{"compound": "Cu2HgSnTe3Se", "space_group": "Cm", "method": "r2SCAN+SOC", "remark": "The undoped crystal's own electrons and holes change the coefficient by 10 μV/K or more up to 10²⁰ per cm³ at 300 K, up to 10²⁰ at 600 K and up to 10²⁰ at 900 K, and the second set's often at heavier doping and lower temperature too. Those values, of which some even have their sign reversed, hang on the overlap, and on giving electrons and holes the same relaxation time. r2SCAN can close a real gap. HSE06 gives these bands a gap of 0.15 eV", "undoped electrical conductivity over relaxation time along the third principal axis at 300 K [×10¹⁸ per Ω m s]": 6.0, "undoped electrical conductivity over relaxation time along the third principal axis at 600 K [×10¹⁸ per Ω m s]": 7.8, "undoped electrical conductivity over relaxation time along the third principal axis at 900 K [×10¹⁸ per Ω m s]": 11}
{"compound": "Ba4YCuW2O12", "space_group": "P4/mmm", "method": "r2SCAN+SOC", "remark": "The undoped crystal's own electrons and holes change the coefficient by 10 μV/K or more up to 10²⁰ per cm³ at 300 K, up to 10²¹ at 600 K and up to 10²¹ at 900 K, and the second set's often at heavier doping and lower temperature too. Those values, of which some even have their sign reversed, hang on the gap, and on giving electrons and holes the same relaxation time. r2SCAN usually makes a gap too narrow. HSE06 gives these bands a gap of 1.37 eV", "intrinsic σ/τ at 300 K [×10¹⁸ per Ω m s]": 0.59, "intrinsic σ/τ at 600 K [×10¹⁸ per Ω m s]": 3.7, "intrinsic σ/τ at 900 K [×10¹⁸ per Ω m s]": 7.8}
{"compound": "PtAlTaO6", "space_group": "P42nm", "method": "r2SCAN+SOC", "undoped electrical conductivity over relaxation time along the a axis at 900 K [×10¹⁸ per Ω m s]": 0.0012, "c-axis electrical conductivity per relaxation time σ/τ of the undoped material at 900 K [×10¹⁸ per Ω m s]": 0.00054}
{"compound": "AuBiNa2", "space_group": "Cmcm, #63", "method": "r2SCAN+SOC", "remark": "The undoped crystal's own electrons and holes change the coefficient by 10 μV/K or more up to 10¹⁸ per cm³ at 300 K, up to 10¹⁹ at 600 K and up to 10²⁰ at 900 K, and the second set's often at heavier doping and lower temperature too. Those values hang on the gap, and on giving electrons and holes the same relaxation time. r2SCAN usually makes a gap too narrow. HSE06 gives these bands a gap of 0.39 eV", "c-axis electrical conductivity per relaxation time σ/τ of the undoped material at 300 K [×10¹⁸ per Ω m s]": 0.066, "c-axis electrical conductivity per relaxation time σ/τ of the undoped material at 600 K [×10¹⁸ per Ω m s]": 2.2, "c-axis electrical conductivity per relaxation time σ/τ of the undoped material at 900 K [×10¹⁸ per Ω m s]": 8.6}